DFT results

Formula & Functional & Remark & Adatom–Ru bond length (shortest) at the most stable site [angstrom] & z$_{ad}$ − z$_{top}$(clean) at the lowest-energy site [angstrom] & QTAIM (Bader) charge at the minimum-energy site [e] & Magnitude of the adatom's Hirshfeld magnetic moment (spin only) at the lowest-energy site [μ_B] \\
\hline
isolated W adatom on W-doped Ru(0001) (25% substitution in the first layer) & r2SCAN+rVV10 & the added element's arrangement is assumed & 2.33 & 1.76 & 0.50 & 0.00 \\